Computed values

1. unsupported 6-cation-layer (001) slab cleaved from ferroelectric o-HfO2 (Pca21), bulk polarization along c, both surfaces with 3 H2O adsorbed apiece per 26 Å² cell, surface polarity assigned as cleaved: HSE06 on r2SCAN+rVV10 geometries (remark: not checked against measurements; the film left that phase as it relaxed, and what it became depends on the search) excess energy per surface area (mean of both faces, relative to the crystal and free H2O at 0 K) -0.426 J/m², energy relative to the bulk monoclinic (P21/c) phase and free H2O at 0 K -43.6 meV per cation